{"compound": "Si2SeO3", "space_group": "C2", "method": "LDA", "remark": "doubtful: it includes the strain energy of another functional's geometry", "mixing enthalpy with respect to I-42d SiO2 and I-42d SiSe2 [meV per atom]": 80.11}
{"compound": "GeSi3", "space_group": "No. 115", "method": "PBEsol", "average volume per atom [Å³ per atom]": 21}